First-principles data

When hexagonal La$_6$CuSb$_2$ (P-62m) is calculated with r2SCAN+rVV10, the La 5d partial density of states at the Fermi level per eV per La atom is 0.86, the La 4f partial density of states at the Fermi level per eV per La atom is 0.091, the Cu 3d partial density of states at the Fermi level per eV per Cu atom is 0.11, the Sb 5s partial density of states at the Fermi level per eV per Sb atom is 0.020 and the Sb 5p partial density of states at the Fermi level per eV per Sb atom is 0.14.
We ran r²SCAN on orthorhombic Ti$_2$MoAl$_3$ (Cmmm) and found that its Ti 3d partial density of states at the Fermi level per eV per Ti atom is 0.94, its Mo 4d partial density of states at the Fermi level per eV per Mo atom is 0.75 and its Al 3p partial density of states at the Fermi level per eV per Al atom is 0.14.